First-principles data

[r2SCAN meta-GGA] W at the Σ3 (112) symmetric tilt boundary with a [1-10] tilt axis in fcc rhodium, areal solute density 1.41 atoms/nm² (remark: this method missed its lab check; the solute's site lies off the boundary plane): segregation energy from its most stable site in bulk Rh (negative if bound) (most stable site) = 0.07 eV